Calculated properties

rev-vdW-DF2 on r2SCAN+rVV10 geometries run on one Bi atom on free-standing pristine monolayer 1H-MoS2 (remark: the same calculation in r2SCAN+rVV10 missed its lab check) finished: depth of the deepest binding site below the free-atom energy (positive if bound) = 0.40 eV, saddle-point energy for permeation relative to the free atom = 6.78 eV
RPBE on r2SCAN+rVV10 geometries run on one zirconium atom on free-standing graphene with a double vacancy whose 4 edge atoms are replaced by oxygen (remark: the same calculation in r2SCAN+rVV10 missed its lab check; a lower state that displaces an atom of the sheet isn't counted) finished: depth of the deepest binding site below the free-atom energy (positive if bound) = 4.92 eV, most favourable site energy, adatom on the perfect sheet taken as zero = -3.53 eV
r2SCAN run on Cu (Fm-3m), substitutional Cl-P pair (both on Cu sites), 108-site supercell, 3.09 Å apart, on lattice sites 2.53 Å apart, sharing no host neighbours (remark: this method missed its lab check on indium's pairs in Cu and Ag) finished: E_b (positive if bound) = 0.219 eV
rev-vdW-DF2 on r2SCAN+rVV10 geometries run on single Ir atom on unsupported 1H-phase WSe2 monolayer with one W atom removed (remark: the same calculation in r2SCAN+rVV10 missed its lab check) finished: depth of the deepest binding site below the free-atom energy (positive if bound) = 9.75 eV, saddle-point energy for permeation relative to the free atom = -5.35 eV, most favourable site energy, adatom on the perfect sheet taken as zero = -6.92 eV, transition-state energy of through-layer migration, adatom on the pristine layer as reference = -2.52 eV